orthorhombic Fe2Rh3Al [Cmmm] by r2SCAN → states at the Fermi level per eV per atom of its element (Fe 3d) 1.14, states at the Fermi level per eV per atom of its element (Rh 4d) 0.27, states at the Fermi level per eV per atom of its element (Al 3p) 0.12
Sc3Ir2In [P4/mmm] by r2SCAN → permittivity at 633 nm (ε1) -3.3, permittivity at 633 nm (ε2) 17